First-principles data

Sn substituting for W at the (211) twin boundary in C11b WSi2, most stable site, one solute atom per 0.85 nm² / r²SCAN / distance between the tin solute and its closest silicon neighbor 2.64 Å / distance between the tin solute and its closest tungsten neighbor 2.91 Å / Bader charge of the tin solute 0.42 e / Voronoi polyhedral volume of the Sn solute atom 17.2 Å³